{"formula": "CaPbCdO2Cl2", "sg": "Cm, #8", "xc": "SevenNet-l3i5 (machine-learned potential)", "remark": "without LO-TO splitting", "highest optical phonon frequency at Γ [cm⁻¹]": 490}
{"formula": "MgNi2Zn3", "sg": "P6/mmm, #191", "case": "in the unit cell of MgPd2Zn3", "xc": "GGA-PBEsol", "remark": "without LO-TO splitting", "highest optical phonon frequency at Γ [cm⁻¹]": 275}
{"formula": "Ag3NbSe4", "sg": "P-43m, #215", "xc": "r²SCAN", "remark": "without LO-TO splitting", "highest optical phonon frequency at Γ [cm⁻¹]": 282}
{"formula": "AgCuIn2Se4", "sg": "I-4, #82", "case": "sheared by +1.5% between the [001] and [100] axes", "xc": "PET-OMAD-S (machine-learned potential)", "remark": "without LO-TO splitting", "highest optical phonon frequency at Γ [cm⁻¹]": 205}
{"formula": "SrNb2Pt2", "sg": "I4/mmm, #139", "xc": "GGA-PBEsol", "remark": "without LO-TO splitting", "highest optical phonon frequency at Γ [cm⁻¹]": 190}
{"formula": "GeSiC2", "sg": "P-6m2", "case": "-0.5% uniaxial strain along [11-20]", "xc": "GFN1-xTB (tight binding)", "remark": "without LO-TO splitting", "highest optical phonon frequency at Γ [cm⁻¹]": 890}
{"formula": "Al3PAsSb", "sg": "C222, #21", "case": "-2% [010] uniaxial strain", "xc": "r²SCAN", "remark": "without LO-TO splitting", "highest optical phonon frequency at Γ [cm⁻¹]": 405}
{"formula": "InAl3Sb4", "sg": "I-42m", "xc": "r²SCAN", "remark": "without LO-TO splitting", "highest optical phonon frequency at Γ [cm⁻¹]": 327}